DFT results

SevenNet-0 (machine-learned potential) gives NbNi4Ga (C2/m) an arithmetic mean of the Voigt and Reuss shear moduli of 49.61 GPa, a VRH Young's modulus of 136.4 GPa, a Hill-averaged Poisson ratio of 0.375, an aggregate compressional wave velocity V_P of 5.293 km/s, a polycrystalline transverse sound velocity of 2.370 km/s and an elastic-constant Debye temperature T_D of 343.4 K.